Calculated properties

OH-terminated α-cristobalite SiO2(101) bearing 4.9 single Si–OH groups per square nanometer, C atom (in C10H29N4Ta; bonded to N and 3 C) of reacted Ta(NtBu)(NMe2)3 (turned into C10H29N4Ta (with H2 from the slab, on O)), surface coverage 0.61 nm⁻² by HSE06 ΔSCF on r2SCAN+rVV10 geometries (remark: not checked against measurements; other products may be lower) => core-level C 1s binding-energy shift (relative to C bonded to N and 3 C in gaseous Ta(NtBu)(NMe2)3) 0.78 eV